According to DFT-LDA, Au2Pb3 (space group P63/mmc) has a density of states within about 0.2 eV of the Fermi level of 0.493 states/eV per atom.
According to r2SCAN-L, Hf2CoRh (space group P4/mmm) has a density of states within about 0.2 eV of the Fermi level of 0.981 states/eV per atom and a mean Fermi velocity of 3.895 10⁵ m/s.
At the HISS level, ZrNb (space group Pmm2) (same cell size and shape as TaNb) shows a density of states within about 0.2 eV of the Fermi level of 1.163 states/eV per atom.
At the rMS-RPBEl level, Y6LuGaO (space group F-43m) shows a density of states within about 0.2 eV of the Fermi level of 0.731 states/eV per atom.
At the r²SCAN level, delafossite PdCoO2 (space group R-3m) (+1% uniaxial strain along [0001]) shows a density of states within about 0.2 eV of the Fermi level of 0.128 states/eV per atom, an energy relative to the unstrained cell of 1.609 meV/atom and a uniaxial stress, positive in tension of 5.049 GPa.
At the r²SCAN level, Ag2Nb2SeS5 (space group Cm) shows a density of states within about 0.2 eV of the Fermi level of 0.038 states/eV per atom.
According to MGGAC, Cu2Al3 (space group P-3m1) has a density of states within about 0.2 eV of the Fermi level of 0.204 states/eV per atom.
According to r²SCAN, UCuP2 (space group P4/nmm) has a density of states within about 0.2 eV of the Fermi level of 0.522 states/eV per atom, a spin polarisation near the Fermi level of 75.33 %, a shear modulus (Hill average) of 63.74 GPa, a Young's modulus (Hill average) of 160.9 GPa, an elastic constant C11 of 212.8 GPa and an elastic constant C12 of 47.07 GPa.
At the DFT-LDA level, In3PAs2 (space group Immm) shows a density of states within about 0.2 eV of the Fermi level of 0.532 states/eV per atom.
According to r2SCAN+rVV10, Mo3Nb7 (space group C2/m) has a density of states within about 0.2 eV of the Fermi level of 0.907 states/eV per atom.
At the vdW-DF2 level, BaSrRu2O6 (space group P3m1) shows a density of states within about 0.2 eV of the Fermi level of 0.718 states/eV per atom.
At the HSE12 level, Co2PtAl3 (space group P4/mmm) shows a density of states within about 0.2 eV of the Fermi level of 0.136 states/eV per atom.
At the r2SCAN+rVV10 level, P2S2Te (space group I4/mmm) shows a density of states within about 0.2 eV of the Fermi level of 0.399 states/eV per atom.
According to r²SCAN, Co4GeSi (space group P4/mmm) has a density of states within about 0.2 eV of the Fermi level of 1.056 states/eV per atom, a spin polarisation near the Fermi level of -73.69 % and a largest spin moment on one atom of 0.714 μB.
At the r²SCAN level, PdAu2InBi (space group P3m1) shows a density of states within about 0.2 eV of the Fermi level of 0.405 states/eV per atom.
According to DFT-LDA, CoMoAs2 (space group P6_3/mmc) has a density of states within about 0.2 eV of the Fermi level of 0.509 states/eV per atom.